First-principles data

* BiBr6KNa2 (R3, rhombohedral): DFT-LDA calculated electronic band gap 3.48 eV
* In4AlAs5 (I-4m2): LAK calculated electronic band gap 0.93 eV
* Al6AsBSb6 (R3m, rhombohedral): B3LYP calculated electronic band gap 0.73 eV
* C11b Cr2Al (I4/mmm), -2% uniaxial strain along [100]: HSE calculated electronic band gap 0.00 eV